First-principles data

Q: What does ωB97M-V/C-PCM//B3LYP-D4 give for the aqueous cleavage of the Si-N bond of Si(NH2)2(OH)-NHSiH3 (a cluster model of silicon nitride) by H3PO4 (3 further explicit waters, etchant at 1 mol/L, associative path) (remark: this method missed its lab check)?
A: The Gibbs free energy of the third intermediate (adduct) relative to the separated reactants at 25 °C is -29.1 kJ mol⁻¹, the free energy of TS4 (3 hydrogen transfers) relative to the isolated reactants at 25 °C is 20.0 kJ mol⁻¹, the ΔG(INT4) vs. separated reactants (adduct, 25 °C) is -37.2 kJ mol⁻¹ and the relative Gibbs energy of transition state 5 (Si–N scission, 25 °C, separated reactants = 0) is -9.2 kJ mol⁻¹.

Task: estimate the ωB97M-V/SMD//B3LYP-D4 result for hydrolysis of the Si–O bond in the SiO2 cluster model Si(OH)2F-OSi(OH)3 by H2O in aqueous solution (associative pathway in pure water, 4 extra explicit H2O) (remark: this method missed its lab check).
Answer: Gibbs free energy of the third intermediate (adduct) relative to the separated reactants at 25 °C 45.0 kJ mol⁻¹, ΔG‡ of TS4 (Si–O bond scission) measured from the separated reactants at 25 °C 48.0 kJ mol⁻¹ and Gibbs free energy of the product complex relative to the separated reactants at 25 °C 22.7 kJ mol⁻¹

Task: estimate the r2SCAN-D4/SMD//B3LYP-D4 result for the aqueous cleavage of the Si-O bond of Si(OH)F2-OSi(OH)3 (a cluster model of SiO2) by F⁻ with NH4⁺ (3 further explicit waters, etchant at 1 mol/L, its parts already together, associative path) (remark: this method missed its lab check).
Answer: Gibbs free energy of the third intermediate (adduct) relative to the separated reactants at 25 °C 21.5 kJ mol⁻¹ and Gibbs free energy of the product complex relative to the separated reactants at 25 °C -20.8 kJ mol⁻¹

Q: What does ωB97M-V/C-PCM//B3LYP-D4 give for the aqueous cleavage of the Si-N bond of Si(NHSiH3)F2-NHSiH3 (a cluster model of silicon nitride) by HF2⁻ with NH4⁺ (3 further explicit waters, etchant at 1 mol/L, its parts already together, associative path) (remark: this method missed its lab check)?
A: The Gibbs free energy of the third intermediate (adduct) relative to the separated reactants at 25 °C is -28.9 kJ mol⁻¹, the ΔG(INT4) vs. separated reactants (adduct, 25 °C) is -24.8 kJ mol⁻¹, the ΔG‡ of TS4 (Si–N bond scission) measured from the separated reactants at 25 °C is -10.9 kJ mol⁻¹ and the Gibbs free energy of the product complex relative to the separated reactants at 25 °C is -43.3 kJ mol⁻¹.